S1 Se1 Si1 (C2/m, no. 12), mobile electrons | HSE06 with spin–orbit coupling | peak τ-scaled power factor σS²/τ at 300 K: 6.9 ×10¹⁰ W/(m K² s) | peak τ-scaled power factor σS²/τ at 600 K: 18 ×10¹⁰ W/(m K² s) | peak τ-scaled power factor σS²/τ at 900 K: 33 ×10¹⁰ W/(m K² s)